Task: estimate the B3LYP-D4/C-PCM with no outer waters result for the aqueous [Cu(NO3)(OH)(H2O)3] complex (square pyramidal, doublet, ligand bound by 1 O; ligand, in any protonation state: nitrate).
Answer: bond length from Cu to the ligand's O 2.014 Å, bond length from Cu to hydroxide 1.880 Å, shortest bond length from Cu to water 2.078 Å and longest bond length from Cu to water 2.303 Å